LuCoTeO6 (No. 149) was studied in DD-r2SCANH with spin-orbit coupling, where its calculated band gap equals 5.5 eV.
intermetallic CeMgNi4 (No. 216) was studied in r2SCAN, where its density equals 7.86 g/cm³, its energy above competing phases equals -48 meV/atom, its cohesive energy equals 4.38 eV/atom and its states at Fermi level equals 0.28 per eV per atom.
Within HSE06, Tl2CdGeSe4 (No. 121) is found to have a calculated least direct gap of 1.12 eV. When it is measured, the band gap is 1.71 eV (tetragonal).
yttrium scandium selenide (YScSe3) (No. 70) was studied in r2SCAN+rVV10, where its density equals 4.75 g/cm³, its energy above competing phases equals 25 meV/atom and its cohesive energy equals 5.39 eV/atom.